[rev-vdW-DF2] tetragonal Cu2VTe4 (P-42m, tetragonal): average DOS within approximately ±0.4 eV of the Fermi level = 0.676 states/eV per atom, highest Γ-point phonon frequency of the simulation cell = 301.0 cm^-1
[vdW-DF3-opt1] orthorhombic TiMo3Si2 (Fmm2, orthorhombic): average DOS within approximately ±0.4 eV of the Fermi level = 0.825 states/eV per atom, E_mix (ref. Ti2Si and Mo2Si, both I4/mcm) = -36.42 meV/atom
[DFT (PBEsol)] rhombohedral SrCa3Rh6Mg2 (R3m, rhombohedral) (remark: doubtful: the average over energy may be far from the value at the Fermi level itself, and can even change the other way): average DOS within approximately ±0.4 eV of the Fermi level = 0.930 states/eV per atom
[DFT (PBEsol)] orthorhombic Sc6LiCd2Ga3 (Immm, orthorhombic): average DOS within approximately ±0.4 eV of the Fermi level = 0.729 states/eV per atom, G_VRH = 43.08 GPa, Hill Young's modulus EH = 108.6 GPa, highest Γ-point phonon frequency of the simulation cell = 368.7 cm^-1, E_mix (ref. Sc2CdGa and Sc2LiGa, both Fm-3m) = -10.01 meV/atom, Poisson's ratio (Hill) = 0.261
[optPBE-vdW] monoclinic ZnCuIr4Sn4 (C2/m, monoclinic): average DOS within approximately ±0.4 eV of the Fermi level = 0.499 states/eV per atom, E_mix (ref. ZnIr2Sn2 and CuIr2Sn2, both P-3m1) = -0.375 meV/atom
[hybrid DFT (HSE06)] hexagonal Sr2Ag3AuAl6 (P-6m2, hexagonal): average DOS within approximately ±0.4 eV of the Fermi level = 0.243 states/eV per atom, G_VRH = 48.08 GPa, Hill Young's modulus EH = 118.3 GPa, highest Γ-point phonon frequency of the simulation cell = 356.1 cm^-1, E_mix (ref. SrAg2Al3 and SrAu2Al3, both P6/mmm) = -1.73 meV/atom, Poisson's ratio (Hill) = 0.231
[DFT (PBEsol)] rhombohedral ScV3O6 (R3, rhombohedral): average DOS within approximately ±0.4 eV of the Fermi level = 0.639 states/eV per atom, spin polarization P close to the Fermi level = 79.09 %, G_VRH = 70.44 GPa, Hill Young's modulus EH = 191.4 GPa, highest Γ-point phonon frequency of the simulation cell = 568.1 cm^-1, max. atomic spin moment ms = 1.602 Bohr magnetons
[DFT-LDA] monoclinic Hf2SnPtSe8 (P2/m, monoclinic), -1.2% [100] uniaxial strain: average DOS within approximately ±0.4 eV of the Fermi level = 0.271 states/eV per atom
[rev-vdW-DF2] orthorhombic Ta2MoCu6Al3 (Cmmm, orthorhombic): average DOS within approximately ±0.4 eV of the Fermi level = 0.411 states/eV per atom
[SG4] Hf4SeS (Amm2): average DOS within approximately ±0.4 eV of the Fermi level = 0.457 states/eV per atom
[DFT (PBEsol)] tetragonal W2Al (I4/mmm, tetragonal) (remark: doubtful: the average over energy may be far from the value at the Fermi level itself, and can even change the other way): average DOS within approximately ±0.4 eV of the Fermi level = 0.631 states/eV per atom
[DFT (PBEsol)] orthorhombic Ca3SeSi2C (Cmmm, orthorhombic): average DOS within approximately ±0.4 eV of the Fermi level = 0.261 states/eV per atom, highest Γ-point phonon frequency of the simulation cell = 1035 cm^-1